Relaxed structures from a DFT study of interstitial H in amorphous In-Ti oxide (In:Ti = 5:1)

They can include metastable forms and reference structures, such as a clean host or a free molecule. Learned potentials proposed many of the starting structures, and made any amorphous part.

A periodic cell (HIn50O95Ti10, charge +1), relaxed in r2SCAN:
156
Lattice="12.6424 0 0 0 12.6424 0 0 0 12.6424" pbc="T T T"
O 9.983 8.787 0.121
In 0.332 0.307 0.274
O 6.343 2.941 0.264
O 5.948 12.572 0.367
O 11.327 6.014 0.524
Ti 0.487 6.546 0.492
In 11.792 9.778 0.474
O 0.934 10.943 0.609
O 8.458 1.291 0.701
O 4.892 7.344 0.679
O 8.3 10.893 0.789
O 0.757 4.594 0.852
Ti 6.566 6.593 0.887
In 6.049 10.457 0.932
In 3.9 0.203 1.005
O 8.534 5.718 1.032
In 8.284 3.549 1.183
In 9.879 12.439 1.239
In 11.79 3.242 1.286
O 0.111 8.139 1.387
O 3.908 10.664 1.481
O 2.123 6.481 1.665
O 1.884 0.473 1.834
O 11.621 1.108 1.843
O 3.264 3.778 1.759
In 3.354 8.305 1.815
O 7.014 8.516 1.8
In 9.064 9.304 2.032
In 7.054 0.62 2.228
In 5.278 3.304 2.173
O 10.825 10.686 2.224
O 6.004 5.435 2.315
Ti 1.932 4.778 2.412
In 10.201 5.829 2.422
O 10.13 3.606 2.499
In 1.93 11.023 2.533
O 4.944 1.095 2.633
O 7.286 2.69 2.877
O 10.261 7.863 3.023
O 6.333 11.188 3.005
O 9.006 0.199 3.192
O 0.49 3.364 3.201
O 12.299 5.78 3.23
O 1.893 9 3.352
In 0.08 7.832 3.485
In 0.674 1.246 3.579
O 4.421 8.097 3.668
In 10.018 1.985 3.799
In 6.279 9.137 3.818
O 8.832 5.696 3.959
O 0.584 11.786 3.976
O 8.439 9.701 4.129
O 2.205 5.004 4.157
O 3.213 11.277 4.223
O 5.034 3.473 4.279
In 11.449 10.836 4.262
In 4.956 12.342 4.271
In 5.726 5.828 4.421
Ti 0.202 4.68 4.717
In 8.924 7.676 4.711
O 2.413 1.479 4.824
O 6.807 0.489 4.864
O 11.62 1.355 4.883
O 6.858 7.491 4.902
In 8.266 11.654 4.887
O 11.914 8.976 4.998
In 6.818 2.6 5.09
In 3.313 9.248 5.069
In 3.196 3.373 5.25
O 8.887 2.7 5.372
O 11.279 4.262 5.531
O 0.584 6.584 5.492
O 5.31 10.107 5.567
O 10.162 11.557 5.689
In 9.085 4.808 5.75
O 6.907 4.667 5.863
O 4.095 5.419 5.878
In 2.299 12.303 5.883
O 1.29 3.959 6.276
O 9.783 6.85 6.414
O 4.507 12.498 6.41
H 9.492 2.213 6.625
In 11.787 7.642 6.648
O 2.276 10.283 6.634
In 2.251 6.092 6.664
In 11.161 0.371 6.751
O 0.499 12.495 6.823
O 7.648 10.936 6.946
O 3.221 7.966 7.086
Ti 5.799 10.99 7.13
O 6.53 2.3 7.28
O 3.929 3.135 7.364
In 5.431 4.707 7.392
O 9.994 1.956 7.487
In 11.412 3.667 7.571
O 5.748 6.761 7.676
O 10.698 9.082 7.768
O 9.291 4.434 7.871
In 4.85 1.268 8.048
O 11.729 5.719 7.971
Ti 1.952 9.332 8.167
In 8.743 9.626 8.171
In 2.027 3.256 8.273
O 0.629 8.018 8.273
O 5.704 9.52 8.303
Ti 4.703 7.946 8.353
O 2.71 0.961 8.546
O 0.086 2.295 8.498
In 7.862 3.084 8.578
O 1.996 5.377 8.61
In 9.775 6.402 8.662
O 5.468 11.998 8.738
O 11.155 12.218 8.845
In 0.705 12.56 8.829
O 8.197 7.752 8.927
O 0.988 10.53 9.206
O 6.377 4.575 9.303
O 3.28 9.274 9.458
In 0.282 6.175 9.64
In 11.592 9.321 9.604
O 9.619 10.298 10.032
O 4.896 7.267 10.085
O 5.287 1.836 10.236
In 6.927 6.564 10.186
O 11.056 7.256 10.193
In 4.891 10.595 10.162
O 11.708 4.093 10.29
O 1.82 2.972 10.359
Ti 10.212 12.479 10.436
Ti 12.559 2.451 10.489
O 9.132 5.298 10.499
In 3.098 1.012 10.593
O 10.796 1.705 10.561
O 8.215 2.713 10.553
O 8.465 12.615 10.568
O 0.862 0.493 10.799
Ti 9.875 3.573 10.855
In 5.481 3.805 11.156
O 3.398 11.635 11.236
O 0.011 9.3 11.305
In 1.901 10.142 11.402
O 3.695 4.792 11.536
O 1.235 6.448 11.469
O 6.282 10.052 11.521
In 7.068 1.131 11.641
In 8.365 9.704 11.599
In 3.589 6.846 11.665
O 7.805 7.658 11.786
O 6.352 5.563 12.02
In 9.747 6.757 11.986
O 11.017 11.96 12.118
O 3.424 1.801 12.432
O 0.286 2.382 12.38
In 2.281 3.545 12.368
O 2.761 8.582 12.427
O 10.063 3.537 12.568

A periodic cell (HIn50O95Ti10, charge +1), relaxed in HSE06:
156
Lattice="12.6424 0 0 0 12.6424 0 0 0 12.6424" pbc="T T T"
O 9.982 8.788 0.113
In 0.316 0.304 0.274
O 6.345 2.968 0.283
O 5.942 12.609 0.369
O 11.307 6.006 0.535
Ti 0.464 6.508 0.503
In 11.794 9.754 0.477
O 0.917 10.947 0.617
O 8.447 1.285 0.7
O 4.87 7.303 0.722
O 8.288 10.882 0.775
O 0.758 4.574 0.857
Ti 6.551 6.582 0.917
In 6.028 10.498 0.906
O 8.509 5.705 1.038
In 3.904 0.251 1.06
In 8.288 3.536 1.19
In 9.868 12.432 1.226
In 11.787 3.216 1.285
O 0.097 8.11 1.38
O 3.892 10.742 1.45
O 2.085 6.46 1.697
O 1.866 0.488 1.838
O 11.603 1.097 1.818
O 3.276 3.773 1.767
In 3.322 8.27 1.829
O 6.998 8.505 1.778
In 9.04 9.291 2.013
In 7.056 0.623 2.219
In 5.293 3.307 2.204
O 10.801 10.668 2.202
O 6.002 5.431 2.339
Ti 1.931 4.741 2.414
In 10.177 5.816 2.427
O 10.134 3.592 2.496
In 1.933 11.044 2.525
O 4.964 1.099 2.672
O 7.288 2.679 2.884
O 10.191 7.843 3.006
O 6.331 11.19 2.968
O 8.995 0.195 3.18
O 0.494 3.365 3.199
O 12.271 5.777 3.26
O 1.882 9.02 3.333
In 0.113 7.807 3.475
In 0.679 1.241 3.589
O 4.398 8.199 3.648
In 10.009 1.973 3.79
In 6.278 9.136 3.792
O 0.558 11.779 3.937
O 8.828 5.664 3.98
O 2.2 4.983 4.145
O 8.415 9.687 4.12
In 11.456 10.796 4.22
O 3.202 11.325 4.224
O 5.06 3.459 4.311
In 4.992 12.304 4.284
In 5.779 5.766 4.45
Ti 0.211 4.688 4.722
In 8.902 7.65 4.702
O 11.616 1.347 4.848
O 2.397 1.501 4.844
O 6.828 0.453 4.905
O 6.839 7.476 4.86
In 8.288 11.633 4.882
O 11.904 8.938 4.959
In 6.834 2.566 5.124
In 3.312 9.308 5.052
In 3.205 3.377 5.264
O 8.894 2.696 5.363
O 11.312 4.257 5.545
O 0.591 6.569 5.502
O 5.333 10.164 5.534
O 10.191 11.549 5.645
In 9.108 4.787 5.762
O 6.92 4.644 5.91
O 4.097 5.412 5.869
In 2.346 12.338 5.918
O 1.32 3.98 6.284
O 9.787 6.842 6.399
O 4.521 12.513 6.422
H 9.549 2.206 6.622
In 11.78 7.633 6.635
O 2.291 10.295 6.624
In 11.194 0.348 6.71
In 2.256 6.09 6.669
O 0.54 12.552 6.832
O 7.657 10.891 6.954
O 3.202 7.967 7.083
Ti 5.82 10.995 7.125
O 6.548 2.285 7.313
O 10.085 1.951 7.443
O 3.94 3.143 7.388
In 5.414 4.718 7.402
In 11.435 3.664 7.573
O 5.685 6.763 7.689
O 10.699 9.07 7.763
O 9.299 4.415 7.874
O 11.721 5.708 7.992
In 4.867 1.269 8.078
Ti 1.935 9.336 8.147
O 0.628 8.014 8.248
In 8.751 9.591 8.174
In 2.045 3.278 8.295
O 5.651 9.522 8.26
Ti 4.66 7.954 8.352
O 0.117 2.335 8.521
O 2.737 0.966 8.569
In 7.827 3.144 8.608
O 1.991 5.392 8.616
In 9.781 6.382 8.674
O 5.505 11.993 8.726
O 11.159 12.234 8.842
In 0.698 12.556 8.836
O 8.187 7.709 8.885
O 0.95 10.521 9.137
O 6.357 4.607 9.32
O 3.252 9.272 9.432
In 0.285 6.2 9.636
In 11.586 9.328 9.594
O 9.599 10.28 10.017
O 4.884 7.305 10.094
In 4.883 10.591 10.131
In 6.903 6.6 10.189
O 11.061 7.272 10.186
O 5.313 1.856 10.263
O 11.723 4.082 10.33
O 1.831 2.974 10.374
Ti 10.223 12.511 10.429
Ti 12.574 2.459 10.493
O 8.233 2.726 10.549
O 9.175 5.286 10.508
In 3.08 0.997 10.606
O 10.81 1.721 10.551
O 8.492 12.638 10.578
O 0.856 0.5 10.794
Ti 9.894 3.566 10.871
In 5.486 3.824 11.182
O 3.37 11.604 11.156
O 0.007 9.371 11.288
In 1.909 10.131 11.437
O 1.19 6.463 11.492
O 6.273 10.079 11.505
In 7.075 1.145 11.636
O 3.692 4.794 11.555
In 8.362 9.713 11.597
In 3.617 6.842 11.685
O 7.829 7.671 11.75
O 6.337 5.601 12.025
In 9.747 6.759 11.983
O 11.001 11.988 12.104
O 3.407 1.781 12.433
O 0.29 2.373 12.38
In 2.286 3.532 12.373
O 2.783 8.573 12.441
O 10.059 3.519 12.575

A periodic cell (HIn50O95Ti10, charge -1), relaxed in r2SCAN:
156
Lattice="12.6424 0 0 0 12.6424 0 0 0 12.6424" pbc="T T T"
O 9.977 8.866 0.11
In 0.29 0.312 0.23
O 6.367 2.953 0.253
In 11.781 9.91 0.355
O 6.001 12.569 0.446
O 11.317 6.001 0.514
Ti 0.482 6.585 0.495
O 1.005 10.945 0.604
O 8.46 1.347 0.732
O 4.898 7.375 0.71
O 0.796 4.643 0.855
O 8.278 10.894 0.906
In 3.928 0.184 0.95
O 8.541 5.753 1.047
Ti 6.567 6.6 0.961
In 6.075 10.452 1.046
In 8.303 3.577 1.129
In 11.781 3.307 1.198
In 9.87 12.454 1.178
O 0.068 8.206 1.291
O 3.934 10.66 1.551
O 2.122 6.559 1.664
O 1.895 0.499 1.801
O 11.659 1.204 1.841
O 3.3 3.844 1.786
In 3.358 8.377 1.782
O 7.045 8.484 1.867
In 9.108 9.301 2.065
In 5.301 3.316 2.186
In 7.066 0.665 2.265
O 10.857 10.668 2.273
O 10.145 3.637 2.448
Ti 1.969 4.852 2.414
O 5.993 5.442 2.379
In 10.198 5.827 2.42
In 1.947 11.07 2.519
O 4.923 1.118 2.617
O 7.336 2.755 2.88
O 9.031 0.19 3.144
O 10.288 7.837 3.057
O 6.311 11.138 3.143
O 0.54 3.477 3.167
O 12.362 5.895 3.18
O 1.86 9.059 3.312
In 0.664 1.348 3.445
In 12.635 7.976 3.4
In 9.968 2.014 3.745
O 4.384 8.126 3.657
In 6.264 9.095 3.89
O 8.883 5.618 4
O 0.606 11.856 3.993
O 2.251 5.025 4.187
O 8.457 9.633 4.165
O 5.046 3.438 4.304
In 11.431 10.931 4.275
O 3.208 11.315 4.253
In 4.92 12.424 4.293
In 5.73 5.769 4.503
Ti 0.258 4.833 4.647
O 6.844 0.562 4.675
O 11.626 1.379 4.728
In 8.925 7.595 4.744
O 2.362 1.496 4.841
In 8.23 11.632 4.823
O 6.861 7.44 4.937
O 11.936 9.063 5.001
In 6.872 2.613 5.094
In 3.268 9.252 5.067
In 3.205 3.37 5.31
O 11.354 4.342 5.415
O 8.95 2.562 5.5
O 0.631 6.652 5.521
O 10.126 11.679 5.643
O 5.228 9.95 5.691
In 1.963 12.269 5.729
In 9.196 4.693 5.798
O 6.997 4.638 5.877
O 4.133 5.334 5.937
O 1.272 4.012 6.372
O 9.845 6.731 6.398
O 4.751 12.483 6.419
In 10.984 0.615 6.623
O 2.166 10.334 6.57
In 2.329 6.142 6.676
In 11.793 7.726 6.652
O 7.61 10.92 6.801
O 0.269 12.52 6.88
O 3.252 8.035 7.046
Ti 5.808 10.963 7.118
H 10.872 2.285 7.212
O 6.555 2.322 7.303
O 3.999 3.108 7.389
In 11.85 3.798 7.432
In 5.599 4.593 7.484
O 5.679 6.692 7.593
O 10.52 9.027 7.703
O 9.538 4.174 7.91
O 11.83 5.814 7.976
In 4.904 1.216 8.094
In 8.451 9.386 8.105
In 8.367 2.425 8.227
Ti 2.044 9.412 8.157
O 9.424 0.613 8.281
Ti 4.825 7.976 8.334
O 0.602 8.227 8.307
In 2.195 3.347 8.398
O 6.026 9.441 8.375
O 2.785 0.976 8.578
O 0.3 2.329 8.579
O 2.028 5.49 8.645
In 9.829 6.266 8.655
O 8.146 7.439 8.757
O 5.46 11.909 8.779
In 0.724 12.615 8.854
O 3.485 9.244 9.347
O 1.486 10.73 9.263
O 11.436 11.698 9.293
O 6.31 4.619 9.427
In 11.372 9.503 9.548
In 0.323 6.409 9.642
O 9.311 10.188 9.841
Ti 9.999 12.637 9.959
O 4.983 7.282 10.065
In 6.976 6.492 10.239
O 11.025 7.314 10.168
In 4.928 10.562 10.241
O 5.316 1.778 10.275
O 8.31 2.578 10.341
O 11.726 4.107 10.293
O 10.887 1.66 10.426
O 1.909 3.03 10.428
Ti 12.606 2.502 10.483
O 9.14 5.293 10.529
In 3.14 1.013 10.631
Ti 9.864 3.571 10.741
O 0.974 0.535 10.831
O 8.469 12.36 10.936
In 5.481 3.799 11.157
O 12.631 9.416 11.151
In 1.898 10.227 11.385
O 3.499 11.678 11.38
O 1.238 6.539 11.489
In 7.103 1.128 11.649
O 3.726 4.846 11.585
In 3.67 6.901 11.643
In 8.333 9.863 11.618
O 7.853 7.723 11.723
O 6.234 10.011 11.659
In 9.765 6.837 11.962
O 6.368 5.572 12.121
O 2.838 8.662 12.347
O 11.122 11.919 12.272
O 0.326 2.422 12.377
In 2.326 3.569 12.411
O 3.517 1.86 12.46
O 10.038 3.48 12.474

A periodic cell (HIn50O95Ti10, charge -1), relaxed in HSE06:
156
Lattice="12.6424 0 0 0 12.6424 0 0 0 12.6424" pbc="T T T"
O 9.982 8.855 0.114
In 0.289 0.315 0.245
O 6.363 2.966 0.259
In 11.777 9.912 0.363
O 5.994 12.586 0.45
O 11.297 5.997 0.534
Ti 0.471 6.567 0.496
O 1.008 10.945 0.602
O 8.444 1.33 0.735
O 0.803 4.638 0.846
O 4.901 7.379 0.761
O 8.273 10.871 0.879
In 3.93 0.203 0.992
Ti 6.563 6.577 0.995
In 6.06 10.473 1.028
In 8.298 3.558 1.14
O 8.499 5.726 1.066
In 11.787 3.306 1.203
In 9.849 12.438 1.181
O 0.057 8.197 1.271
O 3.917 10.698 1.53
O 2.101 6.549 1.672
O 1.881 0.5 1.815
O 3.303 3.841 1.783
In 3.327 8.371 1.783
O 11.659 1.223 1.86
O 7.056 8.464 1.856
In 9.098 9.29 2.058
In 5.297 3.309 2.212
In 7.06 0.663 2.273
O 10.84 10.641 2.288
O 10.146 3.636 2.445
Ti 1.969 4.837 2.408
O 5.974 5.436 2.403
In 10.171 5.82 2.417
In 1.941 11.082 2.518
O 4.927 1.105 2.645
O 7.313 2.747 2.872
O 9.033 0.187 3.13
O 0.546 3.499 3.148
O 10.256 7.823 3.051
O 6.302 11.127 3.106
O 12.353 5.915 3.2
O 1.839 9.081 3.296
In 0.666 1.375 3.441
In 12.617 7.99 3.363
O 4.362 8.213 3.637
In 9.993 1.997 3.715
In 6.263 9.09 3.866
O 8.881 5.612 4.01
O 0.582 11.861 3.987
O 2.248 5.012 4.171
O 8.443 9.629 4.161
O 5.053 3.406 4.33
In 11.432 10.904 4.271
O 3.192 11.351 4.259
In 4.947 12.381 4.309
In 5.761 5.725 4.527
Ti 0.271 4.879 4.648
O 6.869 0.537 4.658
O 11.645 1.422 4.727
In 8.91 7.583 4.737
In 8.253 11.621 4.829
O 2.324 1.509 4.865
O 6.846 7.429 4.903
O 11.936 9.04 4.984
In 6.886 2.586 5.103
In 3.277 9.298 5.062
In 3.204 3.366 5.325
O 8.962 2.572 5.441
O 11.386 4.369 5.411
O 0.642 6.631 5.555
O 10.152 11.72 5.609
O 5.249 9.998 5.658
In 1.902 12.273 5.706
In 9.22 4.682 5.786
O 7.003 4.613 5.893
O 4.134 5.319 5.926
O 1.301 4.017 6.38
O 9.858 6.749 6.38
O 4.837 12.492 6.429
In 10.995 0.661 6.596
O 2.164 10.35 6.563
In 2.352 6.148 6.688
In 11.792 7.726 6.653
O 7.635 10.887 6.803
O 0.257 12.545 6.912
O 3.263 8.049 7.026
Ti 5.842 10.962 7.112
H 10.885 2.334 7.196
O 6.564 2.314 7.315
O 4.006 3.105 7.411
In 11.906 3.809 7.402
In 5.601 4.576 7.491
O 5.626 6.666 7.61
O 10.535 9.035 7.712
O 9.516 4.192 7.876
O 11.824 5.8 7.995
In 4.916 1.203 8.113
In 8.451 9.336 8.1
Ti 2.046 9.413 8.138
O 9.444 0.688 8.242
In 8.355 2.475 8.252
Ti 4.82 7.975 8.331
O 0.64 8.207 8.272
O 6.021 9.416 8.328
In 2.212 3.357 8.418
O 2.808 0.971 8.605
O 0.316 2.362 8.595
O 2.027 5.494 8.643
In 9.834 6.242 8.655
O 8.138 7.387 8.722
O 5.484 11.886 8.773
In 0.707 12.586 8.878
O 3.491 9.246 9.308
O 1.469 10.704 9.252
O 11.387 11.719 9.328
O 6.297 4.62 9.441
In 0.331 6.44 9.625
In 11.314 9.522 9.576
Ti 9.993 0.094 9.919
O 9.248 10.102 9.851
O 5.006 7.316 10.073
In 6.979 6.483 10.235
O 11.023 7.321 10.15
In 4.921 10.555 10.225
O 5.332 1.777 10.299
O 8.336 2.597 10.348
O 11.739 4.093 10.344
O 10.896 1.694 10.428
O 1.916 3.034 10.441
Ti 12.633 2.514 10.489
O 9.177 5.28 10.534
In 3.132 0.986 10.641
O 0.958 0.548 10.827
Ti 9.891 3.565 10.773
O 8.499 12.425 10.883
O 12.606 9.453 11.145
In 5.484 3.803 11.17
O 3.476 11.64 11.33
In 1.889 10.199 11.395
O 1.163 6.549 11.498
O 3.723 4.846 11.587
In 8.316 9.798 11.629
In 7.103 1.13 11.652
In 3.758 6.896 11.677
O 7.884 7.69 11.699
O 6.225 10.019 11.652
In 9.793 6.834 11.944
O 6.329 5.606 12.134
O 2.844 8.63 12.337
O 11.144 11.92 12.34
O 0.326 2.413 12.384
In 2.334 3.561 12.414
O 3.482 1.827 12.463
O 10.032 3.467 12.495

A periodic cell (In50O95Ti10), relaxed in r2SCAN:
155
Lattice="12.6424 0 0 0 12.6424 0 0 0 12.6424" pbc="T T T"
In 0.272 0.322 0.242
O 9.966 8.79 0.15
O 6.357 2.908 0.273
In 11.756 9.847 0.364
O 5.98 12.553 0.415
Ti 0.476 6.551 0.53
O 11.317 5.942 0.565
O 0.922 10.957 0.617
O 8.452 1.298 0.714
O 4.879 7.338 0.729
O 0.798 4.612 0.887
O 8.283 10.868 0.867
In 3.911 0.19 0.96
Ti 6.556 6.569 0.951
In 6.043 10.444 1.028
O 8.534 5.705 1.075
In 11.758 3.293 1.231
In 8.292 3.531 1.161
In 9.865 12.429 1.199
O 0.047 8.169 1.32
O 3.898 10.665 1.539
O 2.096 6.537 1.718
O 1.877 0.498 1.808
O 3.31 3.82 1.798
In 3.34 8.366 1.796
O 11.637 1.154 1.874
O 7.025 8.486 1.862
In 9.081 9.28 2.087
In 5.313 3.286 2.21
O 10.845 10.666 2.232
In 7.059 0.613 2.251
Ti 1.975 4.809 2.428
O 6.007 5.402 2.393
O 10.131 3.588 2.492
In 10.171 5.796 2.463
In 1.917 11.077 2.535
O 4.934 1.093 2.627
O 7.354 2.683 2.92
O 10.254 7.815 3.088
O 6.321 11.146 3.094
O 9.019 0.169 3.17
O 0.515 3.438 3.186
O 12.312 5.849 3.234
O 1.833 9.058 3.319
In 0.011 7.919 3.432
In 0.657 1.325 3.517
O 4.368 8.155 3.655
In 9.959 1.974 3.806
In 6.26 9.08 3.873
O 8.857 5.575 4.042
O 0.595 11.87 4.026
O 2.225 4.98 4.211
O 8.433 9.615 4.186
O 3.192 11.305 4.244
O 5.083 3.414 4.329
In 11.457 10.88 4.254
In 4.929 12.371 4.292
In 5.781 5.705 4.519
Ti 0.253 4.787 4.671
O 6.823 0.491 4.786
In 8.904 7.564 4.778
O 2.365 1.507 4.857
O 11.625 1.468 4.887
O 6.839 7.422 4.94
In 8.246 11.605 4.864
O 11.926 9.024 5.009
In 6.883 2.551 5.141
In 3.262 9.257 5.068
In 3.232 3.359 5.315
O 11.355 4.283 5.487
O 0.628 6.625 5.537
O 8.97 2.505 5.588
O 5.252 10.009 5.642
O 10.161 11.64 5.618
In 9.201 4.653 5.838
In 2.122 12.298 5.827
O 7.016 4.583 5.933
O 4.142 5.313 5.939
O 1.268 3.988 6.394
O 9.818 6.683 6.432
O 4.567 12.476 6.424
O 2.198 10.314 6.597
In 11.049 0.526 6.674
In 2.337 6.12 6.687
In 11.789 7.713 6.668
O 7.608 10.947 6.867
O 0.344 12.491 6.888
O 3.26 8.011 7.067
Ti 5.792 10.96 7.124
O 6.57 2.255 7.342
O 3.991 3.09 7.399
In 11.834 3.876 7.494
In 5.585 4.567 7.512
O 5.685 6.662 7.611
O 10.475 8.963 7.739
O 9.685 4.047 7.94
O 11.821 5.885 8.004
In 4.87 1.21 8.094
In 8.403 2.331 8.232
Ti 2.056 9.394 8.182
In 8.423 9.393 8.163
O 9.78 0.802 8.277
O 0.587 8.245 8.34
O 5.994 9.435 8.339
In 2.132 3.285 8.35
Ti 4.822 7.94 8.352
O 0.107 2.303 8.501
O 2.713 1.008 8.572
O 1.99 5.45 8.646
In 9.828 6.306 8.684
O 8.119 7.441 8.816
O 5.4 11.896 8.767
In 0.702 12.561 8.879
O 1.54 10.724 9.301
O 11.433 11.628 9.29
O 3.485 9.191 9.381
O 6.276 4.576 9.453
In 11.35 9.447 9.574
In 0.334 6.415 9.673
O 9.299 10.09 9.935
O 4.989 7.251 10.086
O 11.026 7.289 10.234
In 4.899 10.55 10.245
Ti 10.171 12.609 10.23
O 5.272 1.747 10.276
O 8.282 2.609 10.343
O 11.715 4.125 10.298
In 6.965 6.424 10.262
O 1.839 3.021 10.389
Ti 12.586 2.534 10.498
O 9.112 5.296 10.51
In 3.115 0.99 10.626
O 10.883 1.692 10.568
O 8.453 12.465 10.722
O 0.941 0.538 10.837
Ti 9.829 3.565 10.752
In 5.439 3.755 11.18
O 12.62 9.416 11.172
In 1.887 10.217 11.421
O 3.48 11.67 11.391
O 1.236 6.513 11.525
In 7.089 1.117 11.634
O 3.688 4.823 11.574
O 6.212 9.97 11.647
In 3.662 6.886 11.654
In 8.294 9.698 11.663
O 7.806 7.613 11.818
In 9.758 6.755 12.012
O 6.333 5.509 12.146
O 11.013 11.996 12.13
O 3.478 1.856 12.447
O 0.296 2.425 12.394
In 2.296 3.558 12.402
O 2.815 8.642 12.373
O 10.005 3.501 12.49

A periodic cell (HIn50O95Ti10, charge +1), relaxed in r2SCAN:
156
Lattice="12.6424 0 0 0 12.6424 0 0 0 12.6424" pbc="T T T"
O 6.36 2.938 0.231
O 9.983 8.784 0.152
In 0.35 0.316 0.271
O 5.94 12.577 0.346
O 11.328 5.95 0.539
Ti 0.489 6.525 0.504
In 11.793 9.783 0.482
O 0.934 10.948 0.611
O 8.454 1.275 0.669
O 4.894 7.374 0.705
O 8.307 10.905 0.804
O 0.77 4.563 0.858
Ti 6.568 6.594 0.912
In 6.038 10.463 0.945
In 3.901 0.204 1.016
O 8.546 5.712 1.051
In 8.292 3.541 1.16
In 11.757 3.257 1.27
In 9.893 12.462 1.268
O 0.085 8.12 1.376
O 3.903 10.668 1.489
O 2.112 6.473 1.674
O 1.882 0.478 1.843
O 11.648 1.109 1.827
O 3.279 3.786 1.779
In 3.341 8.312 1.824
O 7.021 8.543 1.818
In 9.069 9.326 2.064
In 7.052 0.614 2.19
In 5.299 3.32 2.171
O 10.835 10.699 2.248
O 6.003 5.437 2.345
Ti 1.933 4.772 2.438
In 10.204 5.826 2.444
O 10.114 3.592 2.49
In 1.922 11.038 2.542
O 4.956 1.103 2.63
O 7.307 2.681 2.868
O 10.259 7.864 3.04
O 6.338 11.21 3.012
O 8.992 0.231 3.201
O 0.493 3.386 3.216
O 12.304 5.789 3.242
O 1.873 9.015 3.345
In 0.063 7.844 3.488
In 0.649 1.269 3.571
O 4.407 8.121 3.678
In 6.275 9.149 3.825
In 9.941 2.039 3.876
O 8.856 5.678 3.989
O 0.587 11.812 4.003
O 2.227 5.022 4.173
O 8.443 9.708 4.154
O 3.21 11.293 4.222
O 5.04 3.458 4.274
In 11.452 10.859 4.296
In 4.953 12.36 4.287
In 5.722 5.826 4.456
Ti 0.213 4.693 4.74
In 8.917 7.665 4.723
O 2.393 1.497 4.823
O 6.793 0.488 4.924
O 11.59 1.386 4.875
O 6.855 7.499 4.898
In 8.257 11.667 4.887
O 11.914 8.991 5.012
In 6.818 2.607 5.079
In 3.306 9.27 5.075
In 3.216 3.375 5.266
O 8.859 2.673 5.507
O 11.294 4.258 5.548
O 0.596 6.599 5.503
O 5.314 10.129 5.565
O 10.151 11.6 5.703
In 9.096 4.792 5.786
O 6.921 4.675 5.855
O 4.133 5.388 5.915
In 2.255 12.318 5.866
O 1.303 3.977 6.282
O 9.776 6.855 6.432
O 4.479 12.505 6.426
In 2.292 6.102 6.645
O 2.255 10.309 6.627
In 11.116 0.449 6.74
In 11.785 7.648 6.653
O 0.453 12.526 6.828
O 7.654 10.959 6.964
O 3.217 7.993 7.076
Ti 5.798 11.01 7.131
O 6.501 2.336 7.289
O 3.946 3.134 7.372
In 5.526 4.661 7.449
In 11.446 3.694 7.6
O 5.74 6.769 7.648
O 10.669 9.087 7.77
O 10.193 1.904 7.906
O 9.331 4.429 7.895
O 11.744 5.763 7.971
In 4.843 1.272 8.062
In 8.245 2.649 8.234
Ti 1.966 9.363 8.169
In 8.709 9.605 8.167
In 2.064 3.288 8.278
Ti 4.718 7.947 8.345
O 0.606 8.078 8.302
O 5.716 9.532 8.293
O 0.163 2.309 8.508
O 2.709 0.995 8.58
O 2.004 5.412 8.602
In 9.769 6.406 8.67
O 5.474 12.006 8.748
In 0.686 12.592 8.832
O 11.163 12.074 8.885
O 8.191 7.755 8.954
O 1.054 10.579 9.226
H 10.6 1.662 9.336
O 6.319 4.657 9.37
O 3.292 9.282 9.454
In 0.298 6.223 9.629
In 11.614 9.326 9.571
O 4.919 7.319 10.095
O 9.595 10.264 10.074
O 11.623 4.056 10.206
In 6.926 6.543 10.208
O 11.053 7.262 10.207
In 4.901 10.585 10.161
O 5.25 1.808 10.263
O 8.223 2.688 10.342
O 10.783 1.617 10.355
O 1.799 3.077 10.389
Ti 10.161 12.237 10.441
Ti 0.001 2.513 10.5
O 9.086 5.346 10.537
O 8.439 12.591 10.518
In 3.131 0.985 10.607
O 0.884 0.545 10.802
Ti 9.781 3.629 10.778
In 5.507 3.813 11.112
O 12.634 9.349 11.292
O 3.414 11.621 11.256
In 1.904 10.141 11.398
O 3.723 4.811 11.545
O 1.215 6.438 11.479
O 6.272 10.043 11.539
In 7.073 1.143 11.595
In 8.335 9.662 11.648
In 3.63 6.863 11.675
O 7.799 7.636 11.82
In 9.761 6.763 12.02
O 6.339 5.565 12.083
O 11.004 11.952 12.129
O 3.355 1.789 12.449
O 0.2 2.386 12.355
In 2.324 3.582 12.399
O 2.738 8.571 12.431
O 10.019 3.463 12.491
